Ag2AuPd9 (P-3m1) / DFT (LDA) (remark: doubtful: it includes the strain energy of another functional's geometry) / alloy formation enthalpy from the Pm-3m parent compounds Pd3Ag and Pd3Au: -3.140 meV/atom